DFT results

| Crystal | Space group | Case | measured | Theory | Result |
|---|---|---|---|---|---|
| CsCl-type LiAg | - | - | a = 3.17 Å (β, cP2), density = 5.99 g/cm³ (CsCl type) | PBE | lattice parameter along the a axis 3.174 Å; theoretical density 5.962 g/cm^3; mean nearest-neighbor separation 2.749 Å; shortest nearest-neighbor distance 2.749 Å |
| BaSrF<sub>4</sub> | P4/nmm, No. 129 | - | - | r2SCAN | lattice parameter along the a axis 4.223 Å; unit-cell edge length c 12.07 Å; theoretical density 4.643 g/cm^3; mean nearest-neighbor separation 2.579 Å; shortest nearest-neighbor distance 2.541 Å |
| WMo<sub>3</sub>N<sub>4</sub> | P-3m1, No. 164 | Sb at the W position (SbW), 1 in every 4 substituted | - | LDA | lattice parameter along the a axis 2.834 Å; unit-cell edge length c 11.48 Å; average of the 6 shortest interatomic distances from the doping site 2.370 Å; change in average atomic volume 2.442 % |
| Ga<sub>3</sub>AlN<sub>4</sub> | Amm2, No. 38 | - | - | PBEsol | lattice parameter along the a axis 3.160 Å; length of lattice vector b 6.319 Å; unit-cell edge length c 8.927 Å |
| GeBi<sub>2</sub>Te<sub>4</sub> | - | Br at the Te position (BrTe) (3-fold site) in a sheet, 1 in every 16 substituted | - | PBE | lattice parameter along the a axis 4.394 Å; vertical distance between the top and bottom atoms 10.97 Å; average of the 3 shortest interatomic distances from the doping site 3.111 Å; per-atom area change ΔA/A<sub>0</sub> 1.396 % |
| Mg<sub>2</sub>OsH<sub>6</sub> | Fm-3m, No. 225 | Li at the Mg position (LiMg), 1 in every 16 substituted | - | r2SCAN | lattice parameter along the a axis 6.640 Å; average of the 12 shortest interatomic distances from the doping site 2.333 Å; change in average atomic volume 0.309 % |
| HfGeO4 | Cmmm | N substituting for O (next to 1 Ge and 2 Hf), 6.25% N | - | PBE | lattice parameter along the a axis 6.573 Å; length of lattice vector b 6.700 Å; unit-cell edge length c 3.091 Å; average of the 3 shortest interatomic distances from the doping site 2.053 Å; change in average atomic volume 0.729 % |
| TaPt<sub>2</sub>S<sub>4</sub>Se<sub>2</sub> | P-3m1, No. 164 | P at the Se position (PSe), 1 in every 8 substituted | - | PBE+D3(BJ) | lattice parameter along the a axis 3.543 Å; unit-cell edge length c 15.63 Å; average of the 3 shortest interatomic distances from the doping site 2.372 Å; change in average atomic volume -1.253 % |